Simulation summary

* CuPt-type In0.5Ga0.5P: evGW0 from r²SCAN least direct gap by evGW0 1.67 eV [measured: band gap = 1.85 eV (CuPt-ordered, 298 K, ordered alloy, smallest gap observed)]
* Li4Sc2O5 [Cmmm]: r2SCAN magnetic moment 0.0 μB/atom
* Al2Ti [No. 65]: r2SCAN spin polarisation of the current, negative for the minority spin 0.00 %, lowest plasma frequency of any direction 3.00 eV, highest plasma frequency of any direction 4.07 eV, resistivity times mean free path 19.2 10⁻¹⁶ Ω m², resistivity times mean free path, along the best axis 15.1 10⁻¹⁶ Ω m², resistivity times mean free path, along the worst axis 25.1 10⁻¹⁶ Ω m²
* Ac5Ir2O12 [C2/m]: r2SCAN elongation of the equilibrium shape 1, flatness of the equilibrium shape 1.35, share of the equilibrium shape on its main form of face 49 %, mean surface energy of the equilibrium shape 0.897 J/m², formation energy of a 5 nm particle -2.638 eV per atom, sphericity of the equilibrium shape 0.89
* Co7Pt [Fm-3m], dilute As solute: r2SCAN heat of solution of As 0.14 eV, heat of solution of As at saturation 0.79 eV, change of volume by one atom of As 3.3 Å³
* potassium metaantimonate [No. 148], (0001) surface: the study of adsorption in HSE06 (starting from r²SCAN's structures) adsorption energy of OH by HSE06 2.43 eV
* L21 GaNbNi2, (110) surface, sites: 2: RPA, on RPBE's structures adsorption energy of CO in the RPA -1.95 eV
* Br5Rb2Sb [No. 107]: r²SCAN+rVV10 density 3.94 g/cm³, energy above competing phases 24 meV/atom, cohesive energy 2.82 eV/atom
* Ag3Li [No. 221], (100) surface: r2SCAN surface energy 0.9 J/m2
* Hf2NTi [No. 20], (110) surface: r2SCAN surface energy 2.3 J/m2
* BaBi2OSr3 [No. 107]: r2SCAN magnetic moment 0.0 μB/atom
* Ba3Cu2O5 [Immm]: r2SCAN elongation of the equilibrium shape 1.14, flatness of the equilibrium shape 1.445, share of the equilibrium shape on its main form of face 41 %, mean surface energy of the equilibrium shape 0.61 J/m², formation energy of a 5 nm particle -1.946 eV per atom, sphericity of the equilibrium shape 0.86